Calculations on a substitutionally disordered alloy of (Nb$_{0.625}$Fe$_{0.375}$)$_{2}$O$_{5}$ (C2/c) with r²SCAN yield a mean nearest neighbour distances (Nb–O) of 2.00 Å and a mean nearest neighbour distances (Fe–O) of 1.86 Å.